Calculations on As on In's site near the interface of HfO2 on In-terminated InAs(001) (0.1 Å into the amorphous HfO2 from interface 2, the lower cation-terminated (001) face of InAs against HfO2, at a site bonded to 2 As + 3 O) with r²SCAN (remark: one site in one model; shallow levels aren't counted; includes a wider rearrangement of the stack) yield a sole stable charge state within the InAs band gap of 0.00 e.